First-principles data

A (310) slab of beryllium thorium oxide (BeThO3) (#221) was studied in r²SCAN, where its surface energy per unit area equals 0.8 J/m². Within anisotropic Eliashberg theory in r²SCAN, the La-Zn-Al compound LaZn10Al (#141) is found to have a r2SCAN superconducting critical temperature from the anisotropic Eliashberg equations of 0.4 K. Within r²SCAN, manganese scandium oxide (Mn3ScO6) (#2) is found to have a bulk modulus B of 167 GPa. Within r²SCAN, Mg4SnAs2Se3 (#119) is found to have a bulk modulus B of 51 GPa. Within r²SCAN, the Co-Be-Al compound Co4Be16Al3 (#215) is found to have a maximum atomic magnetic moment μ_max of 0.78 Bohr magnetons, a saturation magnetization of 0.00 T and an energy change from FM to the most stable non-FM ordering of -9 meV per magnetic atom. rubidium manganese telluride (Rb2Mn3Te4) (#72) was studied in r²SCAN+rVV10, where its shear modulus G equals 12 GPa and its Young's modulus E equals 31 GPa. Within HSE06, CsTlCu2Ge2Se6 (#103) is found to have a magnetic moment of 0.0 μ_B/atom. Within r²SCAN, barium mercury aluminum oxide (Ba4HgAl6O14) (#121) is found to have a shear modulus G of 42 GPa and a Young's modulus E of 108 GPa. GeSi3C4 (#121) was studied in DD-RSH-CAM with spin-orbit coupling, where its calculated DD-RSH-CAM E_g(min. direct) − E_g(fundamental) equals 0.04 eV. Within r²SCAN, Sc4HfN5 (I4/m) is found to have a r2SCAN resistivity of a square wire of width 8 nm at room temperature of 27.3 μΩ cm. LaMgZnNbN4 (#144) (wavelength: 589) was studied in HSE06 with independent particles, where its HSE06 absorption coefficient at 589 nm equals 0 per μm, its ion-clamped IPA dielectric constant computed on HSE06 bands equals 5.92 and its V_d (HSE06 bands) equals 17.3. Si15As11 (#10) was studied in r²SCAN, where its bulk modulus B equals 21 GPa. Within Meep, on r²SCAN with the gap of HSE06, BaZn3GeN4 (Cm) is found to have an extinction ratio of the wire-grid polariser at a wavelength of 193 nm of 36.9 dB and a wire-grid polarizer transmittance at 193 nm of 23 %. Within r²SCAN+rVV10, magnesium mercury zinc telluride (Mg2HgZnTe4) (#82) is found to have a bulk modulus B of 43 GPa. Within r²SCAN, CdSbAs (#33) is found to have a density of 5.39 g/cc, an energy relative to competing phases of 5 meV/atom and a cohesive energy E_c of 2.27 eV atom⁻¹. manganese vanadium oxide (MnVO3) (#9) was studied in r²SCAN+U, where its shear modulus G equals 79 GPa and its Young's modulus E equals 205 GPa.